Calculated properties

## V2AlC in P63/mmc, Nb on V's site
r2SCAN results
magnetic moment of Nb: 0 μB
relaxation volume: 6.1 Å³
shortest Nb-C distance: 2.12 Å
shortest Nb-Al distance: 2.74 Å